Calculated properties

compound	symmetry	case	measured	theory	remark	result
RbMgCrBr<sub>6</sub>	-	(11-20) slab, ca. 10 Å thick	-	DFT (r2SCAN)	-	net magnetic moment 0.33 μB/atom
rubidium hexaiodopalladate(101) surface	I4/m	12.7 Å thick layer	-	BLYP	doubtful: it includes the strain energy of another functional's geometry	surface energy 0.01 J/m2
SrCaMgPSb	Cmc2<sub>1</sub>, No. 36	-	-	DFT (r2SCAN)	-	lattice constant a 4.427 Å; lattice constant b 16.83 Å; lattice constant c 7.703 Å
SnGe5Te6	Pm	Al substituting for Ge (site 3 of 3), 1 in 10	-	BLYP	doubtful: it includes the strain energy of another functional's geometry	substitution energy -0.16 eV
YCrFeCoC	Pmmm	-	-	PET-OMat-S (machine-learned potential)	-	energy of mixing from YFe2CoC and YCr2CoC in the P4/mmm structure 6.399 meV/atom
Sc<sub>3</sub>InAl<sub>3</sub>N<sub>7</sub>	Cm, No. 8	substitutional lead impurity at the scandium site (site 3 of 3), substitution level 1/9	-	vdW-DF2	-	net spin moment of the cell 1 μB; largest spin moment on one atom 0.200 μB
Rb<sub>2</sub>O<sub>4</sub>ICl	C2/m, No. 12	-	-	DFT (PBEsol)	-	volume 20.6 Å³/atom
Sr<sub>5</sub>BiAs<sub>2</sub>	I4/mcm, No. 140	neutral strontium vacancy (4-fold site), 32-atom host supercell, chemical potentials taken from the elemental phases	-	DFT (r2SCAN)	-	formation energy 1.47 eV
ZrPdIn<sub>2</sub>	Cmcm, No. 63	-	-	DFT (PBEsol)	-	density of states within about 0.2 eV of the Fermi level 0.585 states/eV per atom
AuCu2Zn	Pmmm	(110) surface, 8.7 Å film	-	DFT (r2SCAN)	-	density of states within about 0.2 eV of the Fermi level 0.306 states/eV per atom
W<sub>3</sub>SnS<sub>4</sub>Se<sub>4</sub>	Pm, No. 6	substitutional arsenic impurity at the sulfur site (site 1 of 4), substitution level 1/8	-	rVV10	-	density of states within about 0.4 eV of the Fermi level 0.385 states/eV per atom
CoNi<sub>2</sub>B	Cmcm, No. 63	-	-	hybrid DFT (HSE06)	doubtful: it includes the strain energy of another functional's geometry	formation energy -0.15 eV/atom
Ta4RhCo	P4/mcc	-	-	PET-OMat-S (machine-learned potential)	-	volume 16.4 Å³/atom
1T-palladium diselenide	-	-	PdSe2 (distorted pyrite-type orthorhombic, Pbca): band gap = 0.4 eV	HSEsol	-	calculated band gap 0.00 eV
alpha-TeVO<sub>4</sub>	P2<sub>1</sub>/c, No. 14	(001) facet, thickness t = 12.1 Å	-	HSE12	-	largest spin moment on one atom 0.838 μB
Sc<sub>2</sub>CoSi<sub>2</sub>	C2/m, No. 12	neutral scandium vacancy (10-fold site), 30-atom host supercell	-	DFT (r2SCAN)	-	density of states within about 0.4 eV of the Fermi level 0.628 states/eV per atom
SrMg<sub>5</sub>	P6/mmm, No. 191	-	-	SCAN	-	formation energy -0.04 eV/atom
ZrSSe	Pnma, No. 62	(010) facet, thickness t = 5.8 Å	-	DFT (r2SCAN)	-	electron affinity 4.23 eV
Fe<sub>2</sub>P<sub>2</sub>O<sub>7</sub> (ferrous pyrophosphate)	C2/m, No. 12	(010) facet, thickness t = 11.9 Å	-	PBEsol+DMFT	doubtful: the cells may differ in a second way, such as a distortion that only some of them made, so their differences needn't come from the stated change	calculated band gap 3.92 eV
Au<sub>7</sub>GaSn<sub>2</sub>Sb<sub>2</sub>	I4/mmm, No. 139	neutral gallium antisite on the gold site (10-fold site), 24-atom host supercell, chemical potentials taken from the elemental phases	-	SevenNet-0 (machine-learned potential)	-	formation energy -0.51 eV
TiNb<sub>3</sub>Ga<sub>2</sub>	-	(010) slab, approximately 13 Å thick, indexed in the ordered unit cell, with In on the outermost Ga sites	-	DFT (PBEsol)	-	density of states within about 0.2 eV of the Fermi level 0.956 states/eV per atom
Sc<sub>4</sub>C<sub>3</sub>	I-43d, No. 220	substitutional bismuth impurity at the scandium site, substitution level 1/16	-	SCAN	-	calculated widest gap near the Fermi level 0.784 eV; calculated gap between filled and empty levels 0.784 eV
InGaTe2	P-3m1	sheet, 2 layers	-	MS-B86bl	-	ionization energy 4.98 eV
RhClI<sub>2</sub>	-	freestanding sheet	-	N12	-	ionization energy 5.46 eV